Calculations on monoclinic FrAsH(010) (C2/m) (11.5 Å film) with r2SCAN yield a geometric slab thickness excluding atomic radii of 8.997 Å and a shortest interatomic distance of 1.540 Å.
With r2SCAN, we obtain for orthorhombic Mg2Zn3Ga4(110) (Fmmm) (8.8 Å film) (remark: doubtful: the cells may differ in a second way, such as a distortion that only some of them made, so their differences needn't come from the stated change) a geometric slab thickness excluding atomic radii of 8.097 Å.
Calculations on rhombohedral CsRbHCl(11-20) (R3m) (6.8 Å film) with HSE06 yield a geometric slab thickness excluding atomic radii of 4.853 Å and a shortest interatomic distance of 2.929 Å.
With HSE06, we obtain for orthorhombic MgHN(110) (Ama2) (7.0 Å film) a geometric slab thickness excluding atomic radii of 6.960 Å and a shortest interatomic distance of 1.026 Å.
Calculations on rhombohedral rubidium hydrogen sulfide(11-20) (R3m) (10.3 Å film) with HSE06 yield a geometric slab thickness excluding atomic radii of 8.922 Å and a shortest interatomic distance of 1.344 Å.
Calculations on the (010) surface of HNiOCl (R3m) (4.9 Å film) with PBEsol yield a geometric slab thickness excluding atomic radii of 3.712 Å and a shortest interatomic distance of 0.982 Å.
Calculations on tetragonal CsKPdH4(100) (I-4m2) (12.1 Å film) with HSE06 yield a geometric slab thickness excluding atomic radii of 10.88 Å and a shortest interatomic distance of 1.628 Å.
With PBEsol, we obtain for the (100) surface of BaMnN3 (Cmcm) (6.2 Å film) (remark: doubtful: the cells may differ in a second way, such as a distortion that only some of them made, so their differences needn't come from the stated change) a geometric slab thickness excluding atomic radii of 5.447 Å.
With PBEsol, we obtain for the (010) surface of LiC2HO2 (P-1) (4.7 Å film) a geometric slab thickness excluding atomic radii of 2.977 Å and a shortest interatomic distance of 1.094 Å.
Calculations on monoclinic K2HOBr(100) (P2_1/m) (12.6 Å film) with r2SCAN yield a geometric slab thickness excluding atomic radii of 10.26 Å and a shortest interatomic distance of 0.969 Å.
With r2SCAN, we obtain for trigonal BaGaSnH(11-20) (P3m1) (4.5 Å film) a geometric slab thickness excluding atomic radii of 4.358 Å and a shortest interatomic distance of 1.644 Å.
With r2SCAN, we obtain for orthorhombic ordered Sc0.2In0.6Al0.2N(100) (Imm2) (5.1 Å film) (remark: doubtful: the cell's symmetry or starting geometry may have kept it from a lower structure) a geometric slab thickness excluding atomic radii of 3.725 Å.
With r2SCAN, we obtain for tetragonal Mo2VO6(001) (P4_2/mnm) (12.5 Å film) (remark: doubtful: the cell's symmetry or starting geometry may have kept it from a lower structure) a geometric slab thickness excluding atomic radii of 11.43 Å and a shortest interatomic distance of 1.857 Å.
Calculations on cubic K2NaCrH6(110) (Fm-3m) (11.4 Å film) with r2SCAN yield a geometric slab thickness excluding atomic radii of 10.77 Å and a shortest interatomic distance of 1.696 Å.
With HSE06, we obtain for the (110) surface of SrH4N2 (I41/amd) (5.8 Å film) a geometric slab thickness excluding atomic radii of 5.604 Å and a shortest interatomic distance of 1.018 Å.
With HSE06, we obtain for monoclinic AcHO2(100) (P2_1) (4.2 Å film) a geometric slab thickness excluding atomic radii of 4.088 Å and a shortest interatomic distance of 0.959 Å.
With HSE06, we obtain for tetragonal KHI2(100) (I4/mcm) (7.9 Å film) a geometric slab thickness excluding atomic radii of 6.944 Å and a shortest interatomic distance of 1.677 Å.
Calculations on monoclinic GdP5(001) (P2_1/m) (5.2 Å film) with PBEsol (remark: doubtful: the cells may differ in a second way, such as a distortion that only some of them made, so their differences needn't come from the stated change) yield a geometric slab thickness excluding atomic radii of 6.326 Å and a shortest interatomic distance of 2.133 Å.
With HSE06, we obtain for orthorhombic ordered Mg0.5Zn0.5S(010) (Pnma) (7.3 Å film) (remark: doubtful: the cells may differ in a second way, such as a distortion that only some of them made, so their differences needn't come from the stated change) a geometric slab thickness excluding atomic radii of 8.226 Å.
With r2SCAN, we obtain for rhombohedral CaZnPH(11-20) (R-3m) (6.0 Å film) a geometric slab thickness excluding atomic radii of 4.211 Å and a shortest interatomic distance of 1.648 Å.
Calculations on orthorhombic Ag2HgGeSe2Te2(110) (Fmm2) (6.1 Å film) with r2SCAN (remark: doubtful: the cells may differ in a second way, such as a distortion that only some of them made, so their differences needn't come from the stated change) yield a geometric slab thickness excluding atomic radii of 6.217 Å.
Calculations on the (100) surface of Cs2PtH4 (P42/mnm) (15.2 Å film) with HSE06 yield a geometric slab thickness excluding atomic radii of 14.44 Å and a shortest interatomic distance of 1.639 Å.
With HSE06, we obtain for trigonal CsNaPH(11-20) (P3m1) (5.1 Å film) a geometric slab thickness excluding atomic radii of 3.208 Å and a shortest interatomic distance of 1.439 Å.
With r2SCAN, we obtain for orthorhombic IrAlO4(100) (Cmmm) (6.2 Å film) a geometric slab thickness excluding atomic radii of 5.627 Å and a shortest interatomic distance of 1.739 Å.